2H-WS2, tantalum–nitrogen complex (Ta_W–N_S), 2H, expt. lattice, 0 charge state / r2SCAN meta-GGA (remark: such values missed their lab check, which had only other elements) / ΔE_B(W 4f) relative to the perfect crystal (initial state, mean of 2 atoms 2.4 Å from the defect centre) -0.12 eV / S 2p binding energy shift relative to defect-free bulk in the initial-state approximation (single atom 2.4 Å from the defect centre) -0.56 eV / ΔE_B(S 2p) relative to the perfect crystal (initial state, mean of 2 atoms 2.7 Å from the defect centre) -0.35 eV / ΔE_B(S 2p) relative to the perfect crystal (initial state, mean of 2 atoms 3.2 Å from the defect centre) -0.39 eV / ΔE_B(W 4f) relative to the perfect crystal (initial state, mean of 2 atoms 3.4 Å from the defect centre) -0.15 eV / ΔE_B(S 2p) relative to the perfect crystal (initial state, mean of 2 atoms 3.4 Å from the defect centre) -0.15 eV